Computed values

- AlBNP (#12): rev-vdW-DF2 volume 12.9 Å3/atom
- In2Se5 (#9), uniaxial [100] strain of -3%, laterally clamped: r2SCANh calculated energy band gap 2.03 eV
- ordered Hf0.75Zr0.25S2 (#166), +2.4% [1-100] uniaxial strain: r2SCAN+D3(BJ) hole eff. mass (directional harmonic avg.) 0.832 m_0, total energy per atom referenced to zero strain 5.467 meV/atom, longitudinal stress in uniaxial tension (+) or compression (−) 3.260 GPa
- Ce2MoO6 (I-42m): PBEsol ΔEf -2.83 eV atom⁻¹
- TaZrS2Te2 (#156), -1.2% [1-100] uniaxial strain: r2SCAN+D3(BJ) cell length a 3.632 Å, lattice parameter c 12.80 Å, density 6.666 g/cc, nearest-neighbor distance averaged over all atoms 2.620 Å, min. S–1NN distance 2.491 Å, longest S–neighbour distance in the first coordination sphere 2.530 Å
- bcc antimony: PBEsol electronic density of states near the Fermi level (within about 0.2 eV) 0.604 states/eV per atom, average Fermi velocity 14.56 10⁵ m/s
- NiMnTe2O8 (#164), in the unit cell of MnNiSe2O8: HSE06 net spin moment 0.58 μB per atom
- LSAO (SrLaAlO4) (#107): PBEsol electron effective mass 0.64 m_0